DFT results

| formula | case | theory | min. d(O–W), adsorbate O to surface W [Å] |
|---|---|---|---|
| O3 adsorbed on W(110)-(2×1)-O with 0.5 ML O in threefold hollows | coverage 0.88 per nm², reacted: split into 3 × O (on W), 2 O-O bonds opened | rev-vdW-DF2 | 2.00 |